Simulation summary

| Formula | Space group | Theory | Remark | BiInO$_3$–SbInO$_3$ mixing energy (Pnma endmembers as reference) [meV atom⁻¹] |
|---|---|---|---|---|
| BiSb3In4O12 | Pm | HSE06 | - | 3.439 |
| BiSbIn2O6 | Pmn21 | r²SCAN+D4 | doubtful: it includes the strain energy of another functional's geometry | 7.827 |